1. GeS4Tl4 (No. 9): HSE06 with spin-orbit coupling spin splitting at the conduction edge in HSE06 97 meV, band gap with spin-orbit coupling in HSE06 2.12 eV, share of the valence edge's spins on one axis in HSE06 75 %, spin splitting at the valence edge in HSE06 16 meV, linear coefficient of the valence edge's spin splitting in HSE06 0.13 eV Å, excess of the least direct gap over the band gap with spin-orbit coupling in HSE06 0.18 eV; vs lab value: GeS4Tl4 (phase not stated): band gap = 2.1 eV